formula & case & theory & remark & log10 of the uptake rate on O-covered Mo over that on HfO2 at 250 °C & log10 of the uptake rate on O-covered Mo over that on HfO2 at 400 °C & log10 of the uptake rate on O-covered Mo over that on HfO2 at 550 °C \\
\hline
Mo(110) with 0.5 ML O in threefold hollows (2×1) versus amorphous HfO2 with 6.7 OH per nm² & initial uptake of MoO2Cl2 with no inhibitor, precursor at 10 Pa & transition-state theory on r2SCAN+rVV10 (no better than guessing on published processes) & this method missed its lab check on sticking probabilities; first steps on ideal surfaces, not a film's selectivity; one patch of a glass that a learned potential made; this approach missed its lab check on selectivity; uptake on O-covered Mo may be too high & 0.0 & 0.0 & -0.5 \\